Computed values

GaN(10-10) with one F atop each top-layer Ga and one H atop each top-layer N, after 4.1 HF/nm² uptake, 0.99 nm² cell / r2SCAN+rVV10 (remark: a rebuilt layer, which a real surface needn't reach; from a provisional projection) / mean ICOHP of the intact back bonds to Ga before the modification (surface N bonded to 1 H of the added atoms) -5.73 eV / mean ICOHP of the intact back bonds to Ga after the modification (surface N bonded to 1 H of the added atoms) -5.57 eV